Calculated properties

RhPtCu2Al2 [Fmm2, No. 42]
functional: HSE06
ΔH_f: -0.29 eV atom⁻¹

ScCdGa [P-6m2]
functional: LDA
ΔH_f: -0.46 eV atom⁻¹

InNbO4 [Cc]
functional: HSE06
ΔH_f: -2.27 eV atom⁻¹

Ti2AlN [P63/mmc]
functional: HSE06
ΔH_f: -1.27 eV atom⁻¹

YInPbCl6 [P312, No. 149]
functional: HSE06
ΔH_f: -1.72 eV atom⁻¹

ZnAlNO [Pmc2_1, No. 26]
functional: LAK
remark: doubtful: it includes the strain energy of another functional's geometry
ΔH_f: -1.75 eV atom⁻¹

Mg3Y4Sn [R-3m, No. 166]
functional: r2SCAN
ΔH_f: -0.34 eV atom⁻¹

Ba2RuAu [R3m]
functional: PBEsol
ΔH_f: -0.03 eV atom⁻¹

Bi2Sb2Se3Te3 [R-3m], R-3m order with 20% unlike pairs
functional: vdW-DF-C09
remark: doubtful: it includes the strain energy of another functional's geometry
ΔH_f: -0.26 eV atom⁻¹

Ir2PtAl3 [Cmmm, No. 65]
functional: r2SCAN+rVV10
ΔH_f: -0.99 eV atom⁻¹

In2Ga2S3Se [R3m, No. 160]
functional: rev-vdW-DF2
ΔH_f: -0.61 eV atom⁻¹

Ag2Cu4Al [R3m]
functional: PBEsol
ΔH_f: 0.05 eV atom⁻¹